Computed values

With PET-OMat-S (machine-learned potential), we obtain for ScAlN2 [P-4m2, tetragonal] a direction-averaged lattice contribution to the thermal conductivity at 300 K of 88.50 W m⁻¹ K⁻¹, a basal-plane (⊥ c) lattice thermal conductivity at T = 300 K of 99.79 W m⁻¹ K⁻¹, a lattice thermal conductivity κL along c at 300 K of 65.91 W m⁻¹ K⁻¹ and an average κL at 300 K (isotopically pure) of 88.57 W m⁻¹ K⁻¹.